Computed values

beta-manganese monoboride, (100)-plane biaxial strain: +2% by DFT (PBEsol) → lowest zone-center optical phonon frequency (negative if imaginary) 236.3 cm^-1
TaP (I41md), -0.8% biaxial strain in the (001) plane by r2SCAN meta-GGA → lowest zone-center optical phonon frequency (negative if imaginary) 143.3 cm^-1
In₆Al₂P₅As₃ (Cm, No. 8) by r2SCAN meta-GGA → lowest zone-center optical phonon frequency (negative if imaginary) 47.85 cm^-1
TaVGa₂ (Amm2, No. 38) by HSE06 hybrid DFT → lowest zone-center optical phonon frequency (negative if imaginary) 45.67 cm^-1
B₂NP (P-4m2, No. 115), at p = 2 GPa by PET-OMAD-S (machine-learned potential) → lowest zone-center optical phonon frequency (negative if imaginary) 397.4 cm^-1, isotropic average of the lattice thermal conductivity tensor at room temperature 109.9 W/(m·K), in-plane (⊥ c) lattice thermal conductivity at room temperature 109.5 W/(m·K), lattice thermal conductivity in the c direction at room temperature 110.7 W/(m·K), average lattice thermal conductivity of the isotopically pure crystal at room temperature 115.9 W/(m·K)
Cs₂LiAlCl₆ (Fm-3m, No. 225), biaxially strained by +2.25% in the (111) plane, cell otherwise fixed by HSE06 hybrid DFT → lowest zone-center optical phonon frequency (negative if imaginary) -106.4 cm^-1
Pd₂AgSb (Fm-3m, No. 225) by HSE06 hybrid DFT → lowest zone-center optical phonon frequency (negative if imaginary) 110.6 cm^-1
Mg2GaPN4 (Pmn21), -0.8% biaxial strain in the (001) plane by r2SCAN meta-GGA → lowest zone-center optical phonon frequency (negative if imaginary) 156.6 cm^-1, mean high-frequency relative permittivity 4.336, polarization-averaged long-wavelength refractive index 2.082